Compound, Symmetry, Case, Theory, Remark, Result, experimental value
Nb2PdO3S3, Cm, -, LDA, -, density of states within about 0.2 eV of the Fermi level 0.129 states/eV per atom, -
zincblende gallium arsenide(110), F-43m, 12.2 Å thin film, r²SCAN+D3(BJ)+SOC, -, electron affinity 3.98 eV, "electron affinity 4.07 eV (single crystal, (110) face, photoelectric threshold minus gap)"
Bi2Sb2SeTe5, -, "I_{Te} (next to 1 Bi and 2 Sb) in a sheet, 20% I doping", r²SCAN+D4, doubtful, work function 4.46 eV, -
ZnCdMg2O4(010), Cm, 5.1 Å thin film, WC, -, electron affinity 3.56 eV, -
Al2InP2As, Cm, -, r²SCAN+D3(BJ), doubtful: it includes the strain energy of another functional's geometry, energy of mixing from In3P2As and Al3P2As in the Cm structure 13.56 meV/atom, -
Pd4GeSi3, Pm, -, LAK, -, density of states within about 0.4 eV of the Fermi level 0.243 states/eV per atom, -
Sn6V6Y, P6/mmm, -, PBEsol, -, density of states within about 0.4 eV of the Fermi level 0.673 states/eV per atom, -
Zn2NCl, R3m, "atomically thin sheet, 1L nanosheet", PBE+D3(BJ), -, cleavage energy 0.34 J/m2, -
GaIn5As2P4, P1, -, r2SCAN, -, hole mass (harmonic mean over directions) 0.173 m_e, -
T2-MgAl2C2, P-3m1, "neutral Mg-on-Al antisite, 30-atom cell", PBEsol, -, mean outward shift of the defect site's first shell of neighbours 0.102 Å; largest shift of a host atom 0.109 Å, -
strontium subnitride(11-20), R-3m, 5.7 Å thin film, LDA, -, density of states within about 0.2 eV of the Fermi level 0.628 states/eV per atom, -
HgTe, -, "(110) film, about 14 Å thick", HSE06@PBE, -, calculated band gap 0.73 eV, -